Crystal & Symmetry & Theory & Effective density of valence states at 300 K [per cm³] & Distance to the next valence band of its spin [eV] & Distance to the valence top of the other spin [eV] \\
\hline
CdIrTeO₆ & No. 163 & DFT-r2SCAN & 3.4e+20 & 0.00 & 0.21 \\
NaAgRuF₆ & No. 163 & DFT-r2SCAN & 9.9e+19 & 0.04 & 0.51 \\
Mn2TiS6 & P-3m1 & r2SCAN+rVV10 & 7.6e+19 & 0.00 & 0.05 \\
CdCr₂PaO₈ & No. 119 & r2SCAN+U & 4.6e+20 & 0.49 & 2.23 \\
NaYbCu₂F₈ & No. 97 & DFT-r2SCAN & 6.2e+20 & 0.01 & 0.14 \\
CsBiVI₆ & No. 149 & r2SCAN+U+rVV10 & 2.6e+20 & 0.03 & 0.80 \\
Ba5Cr3O12F & P63 & r2SCAN+U & 1.1e+21 & 0.00 & 2.42 \\
LaCrMoO₆ & No. 163 & r2SCAN+U & 2.9e+20 & 0.00 & 1.39 \\